{"formula": "amorphous SiO2 surface with an OH density of 4.1 nm⁻²", "case": "reaction [C11H19O2]* + Mo(CO)6 → [C11H19O2]Mo(CO)5* + CO at a full inhibitor layer of 2,2,6,6-tetramethyl-3,5-heptanedione (enol) (bound by Hthd + OH* → C11H19O2* + H2O; 1.4 per nm²), less one molecule per cell,, 1.45 nm² cell, gas at 10 Pa", "xc": "transition-state theory on ωB97M-V//r2SCAN+rVV10", "remark": "not checked against measurements; from a constrained structure, not a true saddle; one patch of a glass that a learned potential made; other bonds change too; the slab has a lower form; with estimated vibrations", "log10 of the net rate per site in s⁻¹ at 150 °C, ignoring competing reactions": -23.0, "log10 of the net rate per site in s⁻¹ at 250 °C, ignoring competing reactions": -18.7, "log10 of the net rate per site in s⁻¹ at 350 °C, ignoring competing reactions": -15.7}
{"formula": "amorphous HfO2 surface with an OH density of 6.7 nm⁻²", "case": "reaction Hf(NMe2)4 → HfC8H24N4(H)* (in which the surface's O-H bond parts, with what it took from the surface in brackets; Hf(NMe2)4 = tetrakis(dimethylamido)hafnium) at a full inhibitor layer of butanethiol (bound by BuSH + OH* → C4H9S* + H2O; 3.3 per nm²), 1.19 nm² cell, gas at 10 Pa", "xc": "transition-state theory on ωB97M-V//r2SCAN+rVV10", "remark": "not checked against measurements; one patch of a glass that a learned potential made; the product can fall back, so it assumes a further step that takes 1 s; with estimated vibrations", "log10 of the net rate per site in s⁻¹ at 150 °C, ignoring competing reactions": 0.3, "log10 of the net rate per site in s⁻¹ at 250 °C, ignoring competing reactions": -3.7, "log10 of the net rate per site in s⁻¹ at 350 °C, ignoring competing reactions": -6.4}